Computed values

Formula & Symmetry & Case & Functional & Remark & Highest-frequency Γ mode without LO–TO splitting [cm⁻¹] \\
\hline
IrRhPt$_{10}$ & I4/mmm, #139 & at p = 4.5 GPa & DFT-PBEsol & without LO-TO splitting & 218 \\
Li$_2$SnO$_3$ & Cmmm, #65 & uniaxial strain ε = +2.4% along [100] & DFT-HSE06 & without LO-TO splitting & 646 \\
K$_2$Na$_2$TiTe$_4$ & C222, #21 & +2% (100) biaxial strain & MACE-MPA-0+D3(BJ) (machine-learned potential) & without LO-TO splitting & 288 \\
Pd$_4$AuIn & C2/m, #12 & - & PET-MAD-S 1.6 (machine-learned potential) & without LO-TO splitting & 189 \\
ZnInAlS4 & I-4 & +1.5% biaxial strain in the (100) plane & DFT-PBEsol & without LO-TO splitting & 435 \\
MgAl$_2$HfO$_6$ & R3, #146 & lattice fixed to that of MgGa$_2$HfO$_6$ & DFT-r2SCAN & without LO-TO splitting & 658 \\
Ba$_2$MgAgAu$_4$Zn$_4$ & C2/m, #12 & - & PET-OMat-S (machine-learned potential) & without LO-TO splitting & 207 \\
MgTl$_2$Te$_4$ & R$\bar{3}$m, #166 & - & BEEF-vdW & doubtful: the pseudopotential, basis or grid may have caused an error; without LO-TO splitting & 216 \\
RuIrPbO$_6$ & P312, #149 & at p = 8 GPa & DFT-r2SCAN & without LO-TO splitting & 641 \\
KSrRhF$_6$ & P312, #149 & - & DFT-r2SCAN & without LO-TO splitting & 529 \\
La$_2$Pd$_2$PAsO$_2$ & P4mm, #99 & - & DFT-PBEsol & without LO-TO splitting & 393 \\
Al$_2$PSb & C2/m, #12 & - & DFT-PBEsol & without LO-TO splitting & 311 \\